r2SCAN+rVV10 gives a Si atom (in a molecule with no bond to the surface; bonded to N and 3 C) of intact adsorbed SiMe3(NMe2) on Ru(0001) with one fcc-bound H atom per top-layer Ru atom (adsorbate coverage of 0.99 per nm²) an internuclear distance of the silicon-nitrogen bond of 1.76 Å, a d$_{min}$(Si–C) of 1.86 Å, a length of the longest silicon–carbon bond of 1.88 Å and a height relative to the topmost heavy atom of the surface before adsorption of 4.5 Å. r2SCAN+rVV10 gives a Si atom (bonded to N and 3 C) of intact adsorbed SiMe3(NMe2) on unfunctionalized (0001) face of hexagonal La$_2$O$_3$ (adsorbate coverage of 0.83 per nm²) an internuclear distance of the silicon-nitrogen bond of 1.78 Å, a d$_{min}$(Si–C) of 1.86 Å, a length of the longest silicon–carbon bond of 1.87 Å and a height relative to the topmost heavy atom of the surface before adsorption of 3.3 Å.